Calculated properties

compound; symmetry; case; functional; remark; result
4H-SiC; P63mc; Si on C's site next to interstitial F, on the hexagonal site of C, net spin 0 μB at charge +1 and 1 μB at charge 0, in a metastable form at charge +1; HSE06; "one charge is never the lowest (negative U); one vibration describes it poorly; from an extrapolated curve; such values missed their lab check"; Huang–Rhys factor in charge state 0, starting from the geometry of charge state +1 50
quartz (SiO2); P3221, No. 154; Zr_Si-S_O complex, net spin moment: 1 μB for charge -1, 0 μB for charge -2; HISS; "it has rearranged away from the named sites; a lower electronic state was found; one vibration describes it poorly; such values missed their lab check"; "Huang–Rhys factor in charge state -1, starting from the geometry of charge state -2 110; effective phonon energy at charge -1, -1/-2 configuration coordinate 20 meV; Huang–Rhys factor in charge state -2, starting from the geometry of charge state -1 80; effective phonon energy at charge -2, -1/-2 configuration coordinate 27 meV; emission FWHM at 0 K for hole capture in charge state -2 0.61 eV"
c-In2O3; -; Te_O defect, total spin moment of 1 μB in the +3 charge state and 0 μB in the +2 charge state, with a metastable structure in the +3 charge state; HISS; "it has rearranged away from the named sites; one charge is never the lowest (negative U); one vibration describes it poorly; such values missed their lab check"; "Huang–Rhys factor in charge state +3, starting from the geometry of charge state +2 58; effective phonon energy at charge +3, +3/+2 configuration coordinate 15 meV; Huang–Rhys factor in charge state +2, starting from the geometry of charge state +3 87; effective phonon energy at charge +2, +3/+2 configuration coordinate 12 meV; emission FWHM at 0 K for electron capture in charge state +3 0.35 eV"
rutile SnO2; -; C_O defect, net spin moment: 1 μB for charge +3, 0 μB for charge +2; r2SCAN; "it has rearranged away from the named sites; the same atoms are lower as another defect; one vibration describes it poorly; from an extrapolated curve; such values missed their lab check"; Huang–Rhys factor in charge state +2, starting from the geometry of charge state +3 62
zinc-blende GaAs; F-43m; S on As's site next to a vacancy of As, net spin 0 μB at charge 0 and 1 μB at charge -1; HISS; "the same atoms are lower as another defect; it has rearranged away from the named sites; one vibration describes it poorly; such values missed their lab check"; "Huang–Rhys factor in charge state 0, starting from the geometry of charge state -1 50; effective phonon energy at charge 0, 0/-1 configuration coordinate 12 meV; Huang–Rhys factor in charge state -1, starting from the geometry of charge state 0 91; effective phonon energy at charge -1, 0/-1 configuration coordinate 10 meV; emission FWHM at 0 K for hole capture in charge state -1 0.07 eV"
beta-Si3N4; -; H_i-H_i complex, net spin moment: 0 μB for charge +2, 1 μB for charge +1; HSE06; "one charge is never the lowest (negative U); the pair isn't bound at some charges; one vibration describes it poorly; from an extrapolated curve; such values missed their lab check"; Huang–Rhys factor in charge state +1, starting from the geometry of charge state +2 26
A-La2O3; -; Bi_La defect, net spin moment: 0 μB for charge +2, 1 μB for charge +1; HSE06; "one charge is never the lowest (negative U); one vibration describes it poorly; such values missed their lab check"; "Huang–Rhys factor in charge state +2, starting from the geometry of charge state +1 67; effective phonon energy at charge +2, +2/+1 configuration coordinate 26 meV; Huang–Rhys factor in charge state +1, starting from the geometry of charge state +2 45; effective phonon energy at charge +1, +2/+1 configuration coordinate 29 meV; emission FWHM at 0 K for electron capture in charge state +2 0.42 eV"
wurtzite ZnO; P63mc; N on O's site next to interstitial H, net spin 1 μB at charge +1 and 0 μB at charge 0, in a metastable form at charge +1; DD-r²SCAN; "one vibration describes it poorly; from an extrapolated curve; such values missed their lab check"; Huang–Rhys factor in charge state +1, starting from the geometry of charge state 0 25
diamond cubic Si; Fd-3m; Al on Si's site next to interstitial O, net spin 0 μB at charge +1 and 1 μB at charge 0; r2SCAN; "one charge is never the lowest (negative U); one charge would lose its carrier to a band; one vibration describes it poorly; from an extrapolated curve; such values missed their lab check"; "Huang–Rhys factor in charge state +1, starting from the geometry of charge state 0 8.2; Huang–Rhys factor in charge state 0, starting from the geometry of charge state +1 42"
HfSiO4; I41/amd; N on O's site, net spin 0 μB at charge +5 and 1 μB at charge +4, in a metastable form at charge +4; DD-r²SCAN; "it has rearranged away from the named sites; the same atoms are lower as another defect; a lower electronic state was found; an unsure charge correction; one vibration describes it poorly; such values missed their lab check"; "Huang–Rhys factor in charge state +5, starting from the geometry of charge state +4 57; effective phonon energy at charge +5, +5/+4 configuration coordinate 65 meV; Huang–Rhys factor in charge state +4, starting from the geometry of charge state +5 7.9; effective phonon energy at charge +4, +5/+4 configuration coordinate 59 meV; emission FWHM at 0 K for electron capture in charge state +5 0.41 eV"
β-Ga2O3; C2/m; C on O's site next to interstitial H, on the O site with 3 Ga neighbours at a mean 1.91 Å, net spin 0 μB at charge +1 and 1 μB at charge 0, in a metastable form at charge +1; r2SCAN; "a lower electronic state was found; one charge is never the lowest (negative U); one vibration describes it poorly; such values missed their lab check"; "Huang–Rhys factor in charge state +1, starting from the geometry of charge state 0 25; effective phonon energy at charge +1, +1/0 configuration coordinate 77 meV; effective phonon energy at charge 0, +1/0 configuration coordinate 61 meV"
diamond (C); -; H_i-Sn_C complex, net spin moment: 0 μB for charge +1, 1 μB for charge 0; HISS; "the pair isn't bound at some charges; one vibration describes it poorly; such values missed their lab check"; "Huang–Rhys factor in charge state +1, starting from the geometry of charge state 0 13; effective phonon energy at charge +1, +1/0 configuration coordinate 133 meV; Huang–Rhys factor in charge state 0, starting from the geometry of charge state +1 8.4; effective phonon energy at charge 0, +1/0 configuration coordinate 110 meV; emission FWHM at 0 K for hole capture in charge state 0 0.25 eV"
indium gallium zinc oxide InGaZnO4; P2/m, No. 10; Li_Zn-Li_Zn complex, cation-ordered structure, total magnetic moment 0 μB for q = 0 and 1 μB for q = -1, metastable configuration at q = -1; DD-r²SCAN; "one vibration describes it poorly; from an extrapolated curve; such values missed their lab check"; "Huang–Rhys factor in charge state 0, starting from the geometry of charge state -1 30; Huang–Rhys factor in charge state -1, starting from the geometry of charge state 0 110"
gallium phosphide GaP; -; Ga_i defect, net spin moment: 0 μB for charge +1, 1 μB for charge 0; DD-r²SCAN; "one charge is never the lowest (negative U); one vibration describes it poorly; from an extrapolated curve; such values missed their lab check"; Huang–Rhys factor in charge state 0, starting from the geometry of charge state +1 60
wurtzite AlN; P63mc; As on N's site, net spin 1 μB at charge +3 and 2 μB at charge +2; HSE06; "the spin is unsure; a lower electronic state was found; one vibration describes it poorly; such values missed their lab check"; "Huang–Rhys factor in charge state +3, starting from the geometry of charge state +2 23; effective phonon energy at charge +3, +3/+2 configuration coordinate 41 meV; Huang–Rhys factor in charge state +2, starting from the geometry of charge state +3 55; effective phonon energy at charge +2, +3/+2 configuration coordinate 46 meV; emission FWHM at 0 K for electron capture in charge state +3 0.53 eV"
monoclinic HfO2; P21/c; interstitial Ni, net spin 1 μB at charge -1 and 0 μB at charge -2; HSE06; "one charge is never the lowest (negative U); a lower electronic state was found; one vibration describes it poorly; such values missed their lab check"; "Huang–Rhys factor in charge state -1, starting from the geometry of charge state -2 54; effective phonon energy at charge -1, -1/-2 configuration coordinate 29 meV; Huang–Rhys factor in charge state -2, starting from the geometry of charge state -1 48; effective phonon energy at charge -2, -1/-2 configuration coordinate 23 meV"
cubic Y2O3; -; Sb_Y defect, Y site in a shell of 6 O, mean radius 2.28 Å, charge states 0 and -1 with net moments of 0 μB and 1 μB respectively, the 0 state being metastable; HISS; "one charge is never the lowest (negative U); one vibration describes it poorly; such values missed their lab check"; "Huang–Rhys factor in charge state 0, starting from the geometry of charge state -1 70; effective phonon energy at charge 0, 0/-1 configuration coordinate 27 meV; effective phonon energy at charge -1, 0/-1 configuration coordinate 22 meV"
α-quartz GeO2; P3121, No. 152; V_O defect, net spin moment: 0 μB for charge +2, 1 μB for charge +1; HSE06; "one charge is never the lowest (negative U); one vibration describes it poorly; from an extrapolated curve; such values missed their lab check"; Huang–Rhys factor in charge state +1, starting from the geometry of charge state +2 170
baddeleyite (ZrO2); -; Cl_O defect, O site in a shell of 3 Zr, mean radius 2.09 Å, charge states +3 and +2 with net moments of 0 μB and 1 μB respectively, the +2 state being metastable; HSE06; "it has rearranged away from the named sites; the same atoms are lower as another defect; one charge is never the lowest (negative U); one vibration describes it poorly; from an extrapolated curve; such values missed their lab check"; Huang–Rhys factor in charge state +3, starting from the geometry of charge state +2 64
α-Al2O3; -; H_i-C_O complex, net spin moment: 0 μB for charge +1, 1 μB for charge 0; HSE06; "a lower electronic state was found; one vibration describes it poorly; such values missed their lab check"; "Huang–Rhys factor in charge state +1, starting from the geometry of charge state 0 25; effective phonon energy at charge +1, +1/0 configuration coordinate 71 meV; Huang–Rhys factor in charge state 0, starting from the geometry of charge state +1 76; effective phonon energy at charge 0, +1/0 configuration coordinate 61 meV"
ZnTe; F-43m; Sb on Zn's site, net spin 0 μB at charge +1 and 1 μB at charge 0; HISS; "one vibration describes it poorly; such values missed their lab check"; "Huang–Rhys factor in charge state +1, starting from the geometry of charge state 0 73; effective phonon energy at charge +1, +1/0 configuration coordinate 10 meV; Huang–Rhys factor in charge state 0, starting from the geometry of charge state +1 110; effective phonon energy at charge 0, +1/0 configuration coordinate 7 meV; emission FWHM at 0 K for electron capture in charge state +1 0.20 eV; emission FWHM at 0 K for hole capture in charge state 0 0.11 eV"